Calculated properties

According to r2SCAN meta-GGA, TlNi2Se3 (space group P-6m2) has a magnetic moment of 0.00 Bohr magnetons per atom. According to r2SCAN+rVV10, orthorhombic BaFe3O6 (space group Cmcm) (remark: the magnetic order is undecided) has a magnetic moment of 0.40 Bohr magnetons per atom. At the DFT (PBE) level, tetragonal ThMnCuSi2 (space group P42/mmc) shows a magnetic moment of 0.00 Bohr magnetons per atom. At the DFT (PBE) level, AlV2O4 (space group Fd-3m) shows a magnetic moment of 0.00 Bohr magnetons per atom. At the r2SCAN meta-GGA level, tetragonal RbNaTa2O6 (space group P4/mmm) shows a magnetic moment of 0.00 Bohr magnetons per atom. According to r2SCAN+rVV10, rhombohedral TlLaCd2S4 (space group R-3m) has a magnetic moment of 0.00 Bohr magnetons per atom. At the HSE06 hybrid DFT level, hexagonal RbVCl3 (space group P63/mmc) shows a magnetic moment of 0.00 Bohr magnetons per atom. At the DFT (PBE) level, cubic TaNiSn (space group F-43m) shows a magnetic moment of 0.00 Bohr magnetons per atom.